Calculated properties

Within r²SCAN, the (101) surface plane of tetragonal PtTe [P4₂/mmc] (thickness t = 6.8 Å) is found to have an electronic DOS in a window of about ±0.2 eV centered on the Fermi energy of 0.541 states/eV per atom. Within r²SCAN, the (010) surface plane of monoclinic Ir₂Sn₃ [C2/c] (thickness t = 12.0 Å) is found to have an electronic DOS in a window of about ±0.2 eV centered on the Fermi energy of 0.345 states/eV per atom.